{"compound": "chlorine transfer from adsorbed SiCl2OH to the Si-terminated (10-11) surface of hexagonal MoSi2 to form adsorbed SiClOH", "method": "rev-vdW-DF2", "length of the breaking Si-Cl bond in the transition state [Å]": 2.80, "imaginary frequency of the transition state (magnitude, rigid slab) [1/cm]": 94, "net QTAIM charge on the adsorbate in the transition state [e]": -0.79, "zero-point energy correction to the forward activation energy [eV]": -0.03}
{"compound": "splitting of chemisorbed SiCl3F into adsorbed SiCl2F and a chlorine adatom on Si-terminated C54-type TiSi2(111)", "method": "rev-vdW-DF2", "length of the breaking Si-Cl bond in the transition state [Å]": 2.28, "imaginary frequency of the transition state (magnitude, rigid slab) [1/cm]": 70, "net QTAIM charge on the adsorbate in the transition state [e]": -0.41, "zero-point energy correction to the forward activation energy [eV]": -0.03}
{"compound": "reaction SiCl2* → SiCl* + Cl* on Ni/Si-terminated NiSi(111) precovered with 3.5 Cl per nm²", "system": "A = 1.16 nm²", "method": "rev-vdW-DF2", "remark": "the saddle has no imaginary mode on a rigid slab; the surface itself rearranges; the layer rearranges into a higher form than its reference, and a lower one may exist", "length of the breaking Si-Cl bond in the transition state [Å]": 3.37, "net QTAIM charge on the adsorbate in the transition state [e]": -0.39, "zero-point energy correction to the forward activation energy [eV]": -0.01}